compound & space group & theory & result \\
\hline
Tl$_2$PuSnSe$_4$ & P2/m, #10 & r2SCAN+rVV10 & ρ × λ (worst axis) 267 ×10⁻¹⁶ Ω m² \\
monoclinic Ac₂NSBr & C2/m, #12 & r2SCAN+rVV10 & E$_{form}$ -2.2 eV/atom \\